Simulation summary

Formula	Space group	Case	Functional	VBM depth below vacuum [eV]
Cd2 Hg1 Se1 Te2(010)	Cm	9.0 Å film	DFT-HSE06	5.76